{"formula": "bare Cu(111)", "case": "reaction Hf(NMe2)4 → C8H23HfN4* + H* (by C-H scission; Hf(NMe2)4 = tetrakis(dimethylamido)hafnium) at a full inhibitor layer of butylamine (bound by BuNH2 → C4H10N* + ½ H2; 6.1 per nm²), 1.48 nm² cell, gas at 10 Pa", "xc": "transition-state theory on rev-vdW-DF2//r2SCAN+rVV10", "remark": "not checked against measurements; a surface atom is drawn up, over an unknown barrier; from a constrained structure, not a true saddle; the final products' energy is unknown; with estimated vibrations", "common logarithm of the net per-site reaction rate in s⁻¹ at 150 °C, competition from other reactions ignored": -54.4, "common logarithm of the net per-site reaction rate in s⁻¹ at 250 °C, competition from other reactions ignored": -45.1, "common logarithm of the net per-site reaction rate in s⁻¹ at 350 °C, competition from other reactions ignored": -38.7}
{"formula": "Si-terminated CoSi2(111): SiH2OC(CH3)(CHC(CH3)(O))* -> SiHOC(CH3)(CHC(CH3)(O))* + H*", "xc": "harmonic transition-state theory on r2SCAN+rVV10//rev-vdW-DF2", "remark": "the same calculation in rev-vdW-DF2 missed its lab check on barriers; no saddle, as the path falls straight to the products", "200 °C forward rate constant, log10(k/s⁻¹)": 11.0, "300 °C forward rate constant, log10(k/s⁻¹)": 11.4, "400 °C forward rate constant, log10(k/s⁻¹)": 11.7, "log10 of the site-normalized backward rate constant in s⁻¹ at unit coverages, 300 °C": 7.6}
{"formula": "a-Al2O3 (7.2 OH/nm²)", "case": "Mo(CO)6 adsorbed on a full inhibitor layer of pyridine (bound by pyridine → pyridine*; 0.9 per nm²), slab cell with a surface area of 1.11 nm²", "xc": "optB88-vdW//r2SCAN+rVV10", "remark": "not checked against measurements; one patch of a glass that a learned potential made; the slab has a lower form", "adsorption energy of the intact molecule, negative when bound [eV]": -1.03}
{"formula": "the reaction IrCl(CO)3* + O* → IrCl(CO)2* + CO2* on Ir(111)", "xc": "rev-vdW-DF2", "remark": "this method missed its lab check; the saddle is only one stage's, and another may be higher; DFT didn't follow the whole path", "ETS − EIS, with the reactants adsorbed separately as the initial state [eV]": 1.19}
{"formula": "OH(ads) layer on ZrSi2(021) (Si-term., c < a < b)", "case": "lateral cell area: 0.92 nm²", "xc": "rev-vdW-DF2", "eΦ at an adsorbate coverage of 1.1 per nm² [eV]": 4.62, "average net Bader charge on each adsorbate at 1.1 nm^-2 [e]": -0.80, "eΦ at an adsorbate coverage of 4.4 per nm² [eV]": 3.82, "average net Bader charge on each adsorbate at 4.4 nm^-2 [e]": -0.81}
{"formula": "polar Pca2₁ orthorhombic HfO2", "case": "(011) film, 0% biaxial strain, homogeneous switching via the tetragonal phase", "xc": "LDA", "remark": "not checked against measurements", "transition-state energy for polarization switching, relative to the initial polar state [meV per formula unit]": 82.4, "Ps along c (ΔP/2) [μC/cm²]": 56.8}
{"formula": "amorphous InGaZnO4 cooled from the melt at 3 K/ps", "case": "O atom (bonded to 1 In, 1 Ga and 2 Zn; 3.69 Å from the defect) at an O vacancy holding one H (charge +1; as H on metal; the missing O was bonded to 1 In, 1 Ga and 1 Zn; nearest metals In at 1.7 Å, Ga at 2.1 Å, Zn at 2.2 Å, Zn at 2.8 Å and Ga at 3.0 Å)", "xc": "LAK on r2SCAN geometries", "remark": "such values missed their lab check; a learned potential made the glass; the sign means little, as η is near 1", "nuclear quadrupole coupling constant C_Q of ¹⁷O [MHz]": 1.65}
{"formula": "gas-phase reaction BH2(SMe) → BH2 + SMe", "xc": "a collision-limit estimate on PBE0-D3(BJ)", "remark": "not checked against measurements", "log10(k∞,max/s⁻¹) at 200 °C": -32.8, "log10(k∞,max/s⁻¹) at 300 °C": -23.9, "log10(k∞,max/s⁻¹) at 400 °C": -17.6}
{"formula": "a-Ta2O5 (4.7 OH/nm²)", "case": "reaction O-H* + MoO2Cl2 → O-MoO2Cl* + HCl at a full inhibitor layer of bis(dimethylamino)dimethylsilane (bound by SiMe2(NMe2)2 + H* → SiC4H12N* + C2H7N; 3.1 per nm²), slab cell with a surface area of 1.27 nm²", "xc": "optB88-vdW//r2SCAN+rVV10", "remark": "not checked against measurements; one patch of a glass that a learned potential made; the separated products may be too high; the slab has a lower form", "overall reaction energy, separated reactants to separated products [eV]": 0.41}
{"formula": "reaction HN(CH3)2* → N(CH3)2* + H* on Si-terminated tetragonal MoSi2(112) precovered with 2.4 N(CH3)2 per nm²", "case": "lateral cell area: 1.24 nm²", "xc": "RPBE//rev-vdW-DF2", "remark": "not checked against measurements", "ΔE of reaction with adsorbates at infinite separation [eV]": -0.24}
{"formula": "ferroelectric Pca2_1 ZrO2(111) film sandwiched between Ru(0001) electrodes under short-circuit conditions", "case": "hcp ruthenium constrained to the film's in-plane cell, film 6 cationic layers thick, one domain, sharp interfaces, polarization defined against the cubic fluorite parent", "xc": "TASK on r2SCAN+rVV10 geometries", "remark": "not checked against measurements", "out-of-plane electric field E_film (negative if opposed to the polarization P) [MV/cm]": 1.6}
{"formula": "SiCl2I2 adsorbed on Si-terminated Mo3Si(110)", "xc": "optB88-vdW//rev-vdW-DF2", "remark": "the same calculation in rev-vdW-DF2 missed its lab check", "adsorption energy (negative values indicate binding) [eV]": -2.16, "reaction energy of formation from gaseous HCl, SiH4, HI and H2 [eV]": -5.11}
{"formula": "Gd-doped polar orthorhombic HfO2 (Pca2₁) with Gd on 12.5% of cation sites and charge-compensating vacancies on 3.12% of O sites", "case": "one Hf28Gd4O62 quasi-random supercell as a single-domain (111) film, equibiaxial strain of +2%, Voigt axes set with 1 on the long axis and 3 on the polarization vector counted from the fluorite structure", "xc": "LDA", "remark": "not checked against measurements; the polar phase is strongly distorted", "e31 [C/m²]": -0.08, "e32 [C/m²]": -1.15, "e15 [C/m²]": 0.11, "e24 [C/m²]": 1.04}
{"formula": "an isolated pair of neutral Al and Sn atoms", "case": "lowest electronic state found, classical scattering by the repulsive part of the potential, Sn striking Al at rest, by laboratory energy", "xc": "scalar-relativistic r2SCAN", "remark": "not checked against measurements; the basis may hold a barely bound electron too tightly", "nuclear stopping cross section at 16199 eV [eV Å²]": 2730}
{"formula": "silylation channel of the gas-phase MoO2F2 + SiHCl3 reaction leading to MoO2(SiCl3)F + HF", "xc": "transition-state theory with Eckart tunneling on PBE0-D3(BJ)//ωB97X-D3(BJ)", "remark": "not checked against measurements", "log₁₀[k∞(100 °C)/(cm³ molec⁻¹ s⁻¹)]": -37.7, "log₁₀[k∞(200 °C)/(cm³ molec⁻¹ s⁻¹)]": -32.9, "log₁₀[k∞(300 °C)/(cm³ molec⁻¹ s⁻¹)]": -29.6, "log₁₀[k∞(400 °C)/(cm³ molec⁻¹ s⁻¹)]": -27.4}
{"formula": "α-quartz SiO2", "sg": "P3221", "case": "Se on O's site", "xc": "DD-RSH-CAM", "remark": "the carriers may be the host's own; the host's gap may be too wide", "charge-state transition level (0/-2) referenced to the VBM [eV]": 10.04, "charge-state transition level (0/-2) under the CBM [eV]": 0.88}
{"formula": "gas-phase dissociation 1-C6H12⁺ → CH3CH2CHCH2CHCH2 + H⁺", "case": "parent molecule: 1-hexene", "xc": "ωB97M-V//ωB97X-D3(BJ)", "remark": "not checked against measurements", "0 K dissociation energy [eV]": 8.50}
{"formula": "Ru(0001) with 4.0×10¹⁴ Cl/cm² on its terrace", "case": "etch step *RuO2 + *Cl → RuO2Cl(g) (the Ru is an adatom, and takes Cl from the terrace), A = 1.01 nm² per surface cell", "xc": "rev-vdW-DF2//r2SCAN+rVV10", "remark": "not checked against measurements", "surface reaction energy before product desorption [eV]": 0.57, "reaction energy, final state the adsorbed product in its most stable form found [eV]": 0.43}
{"formula": "gaseous NiBr(NH2)", "case": "name: amidobromonickel", "xc": "ωB97M-V//ωB97X-D3(BJ)", "remark": "not checked against measurements", "vertical electron affinity EA_v [eV]": 2.04, "adiabatic electron affinity Eea [eV]": 2.10, "anion vertical detachment energy [eV]": 2.13}
{"formula": "aqueous cleavage of the Si-H bond of SiH(SiH3)2-H (a cluster model of silicon) by two HF", "case": "microsolvated by 3 additional H2O, c(preassociated etchant) = 1 mol/L, associative path", "xc": "DLPNO-CCSD(T)/CBS//B3LYP-D4 plus ωB97M-V/SMD solvation", "remark": "this method missed its lab check", "activation free energy at 25 °C (largest rise from the reactants or any earlier minimum) [kJ/mol]": 108.6, "log10(k_Eyring/s⁻¹) per bond at 25 °C with 1 mol/L pre-associated etchant": -6.2}
{"formula": "adsorbed Zn atom on W(110)", "xc": "RPBE//rev-vdW-DF2", "remark": "the same calculation in rev-vdW-DF2 missed its lab check on binding energies", "Gibbs free energy change on adsorption (harmonic) at 200 °C and 10 Pa [eV]": -0.19, "Gibbs free energy change on adsorption (harmonic) at 300 °C and 10 Pa [eV]": 0.01, "Gibbs free energy change on adsorption (harmonic) at 400 °C and 10 Pa [eV]": 0.20}
{"formula": "gaseous Br2", "case": "name: bromine", "xc": "ωB97M-V//ωB97X-D3(BJ)", "cation relaxation energy (E_relaxed − E_neutral geometry) [eV]": -0.09, "E(anion, optimized) − E(anion, neutral geometry) [eV]": -1.27}
{"formula": "second intermediate in the aqueous cleavage of the Si-O bond of Si(OSiH3)2(OH)-OSiH3 (a cluster model of SiO2) by water (helped by F⁻)", "case": "3 further explicit waters, etchant at 1 mol/L, associative path; at this point: adduct", "xc": "ωB97M-V/SMD//B3LYP-D4", "WBI of the Si–O bond to the leaving group": 0.52, "IAO net charge q(Si) of the central atom [e]": 1.85, "partial charge on the leaving oxygen from intrinsic atomic orbital analysis [e]": -1.01}
{"formula": "intermediate of the gas-phase ligand exchange Pt(acac)2 + Si2H6 → PtH(acac) + CH3C(O)CHC(CH3)OSiH2SiH3", "case": "singlet, whose only reacting bonds are the old Pt-O and the new Pt-H; acac: acetylacetonate", "xc": "ωB97M-V//ωB97X-D3(BJ)", "remark": "not checked against measurements", "enthalpy at 298 K with respect to the infinitely separated reactants [kJ/mol]": -43.3}
{"formula": "elementary step CH3CH2CH2CH2* → CH3CH2CH2CH* + H* on the Al-terminated (110) surface of γ-TiAl", "xc": "harmonic transition-state theory on r2SCAN+rVV10//rev-vdW-DF2", "remark": "the same calculation in rev-vdW-DF2 missed its lab check on barriers; the slab's lower magnetic state isn't used", "200 °C forward rate constant, log10(k/s⁻¹)": 6.5, "300 °C forward rate constant, log10(k/s⁻¹)": 7.5, "400 °C forward rate constant, log10(k/s⁻¹)": 8.3, "log10 of the site-normalized backward rate constant in s⁻¹ at unit coverages, 300 °C": 1.4}
{"formula": "reaction SiF3(N(SiH3)2) + H2O → SiF3(OH) + SiH3(NHSiH3) in aqueous solution", "case": "in pure water, 1 M undissociated molecules, continuum solvation only", "xc": "ωB97M-V/C-PCM//B3LYP-D4", "remark": "checked against only a few measurements", "ΔG_rxn at 25 °C [kJ/mol]": -42.2}
{"formula": "dissociative attachment of a free electron to CoFCl (gas phase, products CoCl⁻ and F)", "xc": "r2SCAN-D4//ωB97X-D3(BJ)", "remark": "not checked against measurements", "thermochemical threshold at 0 K [eV]": 3.50}
{"formula": "cubic platinum (Pt)", "sg": "Fm-3m", "case": "free-standing (100) slab, 0.78 nm thick,, 4 monolayers, 300 K, transport along [001]", "xc": "RPBE on rescaled PBEsol geometries", "remark": "not checked against measurements", "ballistic conductance per unit width G/W [G₀/nm]": 14.8, "ballistic conductance per unit cross-sectional area [×10¹⁵ S/m²]": 1.43, "ballistic conductance per unit area relative to bulk": 0.697, "CRTA conductivity divided by the bulk value at identical τ": 0.530}
{"formula": "gaseous Sb(OMe)2", "case": "name: dimethoxoantimony", "xc": "ωB97M-V//ωB97X-D3(BJ)", "remark": "not checked against measurements", "vertical ionisation energy (VIE) [eV]": 7.64, "adiabatic ionization energy [eV]": 7.02, "vertical electron affinity EA_v [eV]": 0.94, "adiabatic electron affinity Eea [eV]": 1.20, "anion vertical detachment energy [eV]": 1.34}
{"formula": "MoO2(C2H4)Br* → MoO2Br* + C2H4* on Mo(110)", "xc": "RPBE//rev-vdW-DF2", "activation barrier relative to the adsorbed reactant [eV]": 0.37}
{"formula": "gas-phase reaction RhCp(CO)(CNMe) → RhCp(CO) + CNMe", "case": "CNMe: methyl isocyanide", "xc": "a collision-limit estimate on r2SCAN-D4//PBE0-D3(BJ)", "remark": "not checked against measurements; the program warned about an electronic state; a ground state's spin is unsure", "log10(k∞,max/s⁻¹) at 200 °C": -10.0, "log10(k∞,max/s⁻¹) at 300 °C": -5.2, "log10(k∞,max/s⁻¹) at 400 °C": -1.8}
{"formula": "tetragonal Ge3Ta5", "sg": "I4/mcm", "case": "geometry optimized at the r²SCAN level", "xc": "r2SCAN + SOC + Boltzmann transport with a constant relaxation time", "remark": "the same calculation in r2SCAN missed its lab check on Hall coefficients for a constant mean free path; the mean Hall coefficient's sign depends on the scattering that is assumed", "normal Hall coefficient at 295 K (low field along a, negative for n-type conduction) [×10⁻¹⁰ m³/C]": -24.9, "ordinary Hall resistivity per unit field ρH/B at 295 K for weak B along c (negative for electron-like conduction) [×10⁻¹⁰ m³/C]": -9.25, "direction-averaged ordinary low-field Hall coefficient RH at 295 K (negative for electrons) [×10⁻¹⁰ m³/C]": -19.7}